Within optB88-vdW//rev-vdW-DF2, the reaction Ir(EtCp)(cod)* → Ir(cod)* + (EtCp)* on Ir(111) precovered with 0.6 (EtCp) per nm² (1.61 nm² cell, cod: 1,5-cyclooctadiene) (remark: the same calculation in rev-vdW-DF2 missed its lab check on clean surfaces' barriers; a lower path, on which other bonds change too, may exist; the saddle is mainly another motion than the bond's breaking) is found to have an energy barrier for the surface reaction from the adsorbed initial state of 1.17 eV.

Within B2GP-PLYP-D3(BJ)//ωB97X-D3(BJ), the gas-phase ion-pair formation e⁻ + c-C4F8 → c-C4F7⁺ + F⁻ + e⁻ (parent molecule: octafluorocyclobutane) (remark: not checked against measurements) is found to have a thermochemical threshold at 0 K of 11.58 eV.

Within scalar-relativistic ωB97M-V, a pair of neutral Cr and Os atoms in vacuum (lowest electronic state found, relative to the separated-atom limit) (remark: not checked against measurements) is found to have an interatomic potential at 0.3 Å of 10083.1 eV, an interatomic potential at 0.35 Å of 6712.0 eV, an interatomic potential at 0.4 Å of 4560.8 eV, an interatomic potential at 0.45 Å of 3183.6 eV, an interatomic potential at 0.5 Å of 2284.7 eV and an interatomic potential at 0.6 Å of 1243.6 eV.

the amorphous phase of VN (nspin = 1) was studied in r²SCAN (remark: not checked against measurements; a learned potential made the glass), where its density equals 5.51 g/cm³ and its density of states at the Fermi level equals 0.57 states/(eV atom).

the bond scission of adsorbed SiI₃OCH(CH₃)₂ that gives CH₃CH(CH₃)O* and SiI₃* on Si-terminated C54-type TiSi₂(111) was studied in optB88-vdW//rev-vdW-DF2 (remark: the same calculation in rev-vdW-DF2 missed its lab check; only an estimate, as no saddle converged), where its energy barrier for the surface reaction from the adsorbed initial state equals 0.58 eV and its apparent activation barrier, referenced to the gas-phase reactant equals -0.39 eV.

A surface Ru atom (bonded to 9 Ru, and to Ta of the adsorbate; 0.1 Å below the adsorbate-free surface's top heavy atom) beside intact adsorbed TaCl5 on clean (0001) surface of ruthenium (coverage = 0.99/nm2) was studied in r2SCAN on r2SCAN+rVV10 geometries, where its Bader charge on Ru in the ground state equals -0.16 e and its Bader charge of Ru with the core hole (hole charge included) equals -0.43 e.

Within r2SCAN+rVV10//rev-vdW-DF2, MoOCp adsorbed on Mo(110) (remark: the same calculation in rev-vdW-DF2 missed its lab check) is found to have a formation energy referenced to solid Mo and gas-phase CH₄, H₂O and H₂ of 3.42 eV.

An O atom (bonded to 1 In and 3 Zn; 3.80 Å from the defect) at interstitial H (charge -1; as a hydroxyl; nearest metals Zn at 2.4 Å, Ga at 2.4 Å, Zn at 2.7 Å, In at 3.1 Å and In at 3.3 Å) in InGaZnO₄ (amorphous) was studied in LAK on r2SCAN geometries (remark: such values missed their lab check; a learned potential made the glass; metals trap two of the electrons, and in HSE06 such forms are almost never as stable as charge +1; includes a lasting rearrangement of the glass), where its ¹⁷O C_Q equals 2.63 MHz.

Within ωB97M(2) with measured sublimation enthalpies and rev-vdW-DF2's formation energy of the solid, the reaction Co(CH2CHCH2)(CO)3(g) + Al(C2H5)3(g) → CoAl(s) + 9/2 C2H4(g) + 3 CO(g) + H2(g) (remark: the same calculation in ωB97M-V missed its lab check) is found to have a heat of reaction at 298 K (ΔH) of 5.28 eV.

The reaction Si-Si + NH3 → Si-NH2 + H-Si of one molecule with one Si-Si bond in silicon (amorphous, hydrogenated, 10 at.% H, cell formula H₁₂Si₁₀₈) (at one 2.48 Å bond picked for a low transition state, with the attacked Si bonded to 1 H and 3 Si, and the leaving Si to 4 Si at angles of 101°, 118° and 126° to the bond) was studied in r2SCAN on r2SCAN+rVV10 geometries (remark: barely checked against measurements; a learned potential made the glass; some cells of the glass have a lower form; probably about 0.2 eV too low, to judge by coupled cluster on molecules; the highest of 2 saddles), where its E(TS) − E(free molecule) − E(empty glass) equals 0.57 eV.

Within r2SCAN+rVV10, Hf₀.₅Zr₀.₅O₂ (T phase, P42/nmc symmetry) (epitaxially strained to the (111) plane of the polar phase at -1% biaxial strain, in its own lowest-energy orientation, single Hf₁₆Zr₁₆O₆₄ SQS) is found to have a volume per cation of 33.10 Å3 and an in-plane film stress, averaged over the two in-plane directions (tensile > 0) of -2.0 GPa.

The reaction GeCl4(g) → GeCl3* + Cl* (dissociative adsorption) at the two atoms of one dimer (bare Si and bare Si) on otherwise H-covered Si(001) with a (2×1) reconstruction (A = 2.36 nm² per surface cell) was studied in rev-vdW-DF2//r2SCAN+rVV10 (remark: r2SCAN+rVV10 missed its lab check on barriers), where its activation barrier relative to the adsorbed state equals 0.17 eV, its transition state energy with respect to the isolated reactants equals -0.24 eV, its reverse barrier height E_b,rev equals 2.91 eV and its overall reaction barrier, maximum energy rise from any state to a subsequent state equals 0.17 eV.

the reaction HF* → F* + H* on Si-terminated PtSi(011) (axes b < a < c) was studied in harmonic transition-state theory on rev-vdW-DF2 (remark: this method missed its lab check on barriers), where its log10 k_f(200 °C) in s⁻¹ equals 9.2, its log10 k_f(300 °C) in s⁻¹ equals 9.6, its log10 k_f(400 °C) in s⁻¹ equals 9.8, its log10 k_b (s⁻¹ per site, unit coverages) at 300 °C equals -8.4 and its log10 of the reactive sticking coefficient at 300 °C equals -2.4.

Within r2SCAN with HSE06 band edges, substitutional selenium in alpha-Ge (remark: an unsure finite-size correction; a charge may not be stable; spin-orbit coupling matters here, and is left out; this method missed its lab check) is found to have a (+2/+1) defect level above the top of the valence band of 0.18 eV and a (+2/+1) defect level below the bottom of the conduction band of 0.58 eV. Experiment gives Ge (Fd-3m) a defect level above the valence band of 0.22 eV (single crystal, for Se, double donor, singly ionised Se+ level, Fermi level spectroscopy) and a defect level below the conduction band of 268.2 meV (for Se, double donor, neutral Se0 ground state A1).

the gas-phase dissociative electron attachment e⁻ + CoCp(CO)(NH3) → CoCp(CO)⁻ + NH3 was studied in PBE0-D3(BJ)//ωB97X-D3(BJ) (remark: not checked against measurements; a ground state's spin is unsure), where its thermochemical threshold at 0 K equals -0.29 eV.

Within r2SCAN+rVV10//rev-vdW-DF2, Ru(acac)(CO)2 adsorbed on Ru/Si-terminated CsCl-type RuSi(110) (acac: acetylacetonate) (remark: the same calculation in rev-vdW-DF2 missed its lab check) is found to have a formation energy referenced to solid Ru and gas-phase CH₄, H₂O and H₂ of 8.15 eV.